tetragonal B2PN (space group P-4m2), -1.6% (001) biaxial strain; GGA-PBEsol; unit cell dimension a: 2.840 Å; c: 4.165 Å; density: 3.292 g/cc; average nearest-neighbour interatomic distance: 1.712 Å; minimum first-shell distance around N: 1.656 Å; largest N–ligand distance in the first coordination shell: 1.656 Å